When Y on Hf's site next to a vacancy of O in monoclinic HfO2 (P21/c) (on the O site with 3 Hf neighbours at a mean 2.08 Å, net spin 0 μB at charge -1 and 1 μB at charge -2) is calculated with HISS (remark: the pair isn't bound at some charges; such values missed their lab check), the relaxation energy (charge -1, from the geometry of charge -2) is 0.88 eV, the Huang Rhys factor (charge -1, from the geometry of charge -2) is 21, the effective phonon energy (charge -1, along the -1/-2 configuration coordinate) is 34 meV and the effective phonon energy (charge -2, along the -1/-2 configuration coordinate) is 33 meV.
When the gas-phase insertion Si(CH3)4 + SiF2 → CH3Si(CH3)2SiF2CH3 is calculated with PBE0-D3(BJ)//ωB97X-D3(BJ) (remark: the same calculation in ωB97M-V missed its lab check on activation energies), the activation enthalpy at 298 K (from separated reactants, singlet path) is 112.8 kJ/mol.
We ran HSE06 on r2SCAN+rVV10 geometries on charge-compensated Sr-doped tetragonal Hf₀.₅Zr₀.₅O₂ (P42/nmc) with Sr on 3.12% of cation sites and vacancies on 1.56% of O sites (+1% biaxial strain relative to the polar phase's (111) plane, lowest-energy orientation for this phase, one Zr₁₆Hf₁₅SrO₆₃ SQS cell) (remark: not checked against measurements) and found that its highest filled level relative to the polar Pca21 film's (aligned at the anions) is -0.03 eV and its lowest empty level relative to the polar Pca21 film's (aligned at the anions) is 0.51 eV.
When a Pt dopant on a Ti site in rutile (titanium dioxide) (charge +1, spin 1/2, about C1 symmetry, nucleus: Ti with 6 O at 1.82 to 2.12 Å, 2.12 Å from the atom with the most spin) is calculated with HSE06 (remark: hardly checked against measurements for such a metal), the isotropic ⁴⁷Ti hyperfine coupling a is 2.00 MHz and the axial ⁴⁷Ti hyperfine coupling b (A∥ = a + 2b) is -0.16 MHz.
When the Si-C bond of Si(OH)₃-CH₂F cleaved by water in aqueous solution (a cluster model of an as-made or plasma-treated low-k film) (associative pathway in pure water, 3 extra explicit H2O) is calculated with ωB97M-V/SMD//B3LYP-D4 (remark: this method missed its lab check), the electronic energy of the reactant complex relative to the separated reactants is -39.8 kJ/mol, the electronic energy of the first transition state relative to the separated reactants (Si-O forms and 2 H transfers) is 27.3 kJ/mol, the electronic energy of the intermediate relative to the separated reactants (adduct) is 20.2 kJ/mol, the electronic energy of the second transition state relative to the separated reactants (Si-C breaks and 2 H transfers) is 122.1 kJ/mol and the electronic energy of the product complex relative to the separated reactants is -146.8 kJ/mol.
When a Cl atom (bonded to Si, and to Mo of the surface; one of 2 alike) of intact adsorbed SiMeCl3 on bare Mo(110) (coverage 0.89 per nm²) is calculated with PBEsol ΔSCF on r2SCAN+rVV10 geometries (remark: not checked against measurements; at best metastable, as a reacted form is lower), the core-level Cl 2p3/2 binding-energy shift (relative to Cl bonded to Si in gaseous SiMeCl3, after adding the adsorbate-free surface's work function) is -1.01 eV.
We ran r2SCAN+rVV10 on GaN(10-10), with one F on each top Ga and one H on each top N, after replacing 6.1 N per nm² by 3 F each (0.99 nm² cell) and found that its mean Bader charge before the modification (lifted surface Ga bonded to 4 F of the added atoms) is 1.80 e, its mean Bader charge after the modification (lifted surface Ga bonded to 4 F of the added atoms) is 2.08 e, its mean length of the intact back bonds to N before the modification (lifted surface Ga bonded to 4 F of the added atoms) is 1.939 Å and its mean length of the intact back bonds to N after the modification (lifted surface Ga bonded to 4 F of the added atoms) is 1.937 Å.
We ran r2SCAN on a S dopant on an O site in β-gallium(III) oxide (at the O site with 3 Ga neighbors (average distance 1.91 Å), spin moment 1 μB in the +1 charge state and 0 μB in the 0 charge state) (remark: one charge is never the lowest (negative U); this method missed its lab check) and found that its transition level above valence band (+1/0) is 0.38 eV and its transition level below conduction band (+1/0) is 2.64 eV.
We ran RPBE on r2SCAN geometries on the recoil ejection of O from the surface of clean monoclinic ZrO₂(1̄11) surface (kick 25° from the outward normal at a random open azimuth to the outermost O, which has 2 O-Zr bonds to the surface, 1.33 nm² cell at 0 K) (remark: not checked against measurements) and found that its frozen-atom removal energy (to take neutral O far away with every atom frozen) is 8.94 eV.
We ran LAK on r2SCAN geometries on a Ga atom (bonded to 4 O at 1.82 to 1.95 Å) in amorphous In-Ga mixed oxide with a molar In-to-Ga ratio of 2:1 (melt-quench model no. 5, without defects) (remark: such values missed their lab check; a learned potential made the glass) and found that its quadrupole coupling C_Q of ⁷¹Ga is 22.9 MHz.
We ran r2SCAN on HSE06 geometries on a Zr–Ca defect pair (Zr_Al–Ca_Al) in w-aluminum nitride (charge -1, spin 1/2, about Cs symmetry, nucleus: Al with 4 N at 1.87 to 1.92 Å, 3.0 Å from the atom with the most spin) (remark: the isotropic part lacks core polarization) and found that its isotropic ²⁷Al hyperfine coupling a is 36.4 MHz and its axial ²⁷Al hyperfine coupling b (A∥ = a + 2b) is 0.64 MHz.
We ran HSE06 on H_i defect in amorphous In-Si oxide, cation ratio In:Si = 14:1 (model 6 (152 atoms/cell), Fermi level at EC, reservoir ½H₂) (remark: a learned potential made the glass; the activation energy is too high, to judge by measurements on In-Ga-Zn oxides) and found that its lowest formation energy plus long-range migration barrier (charge +1) is -0.25 eV.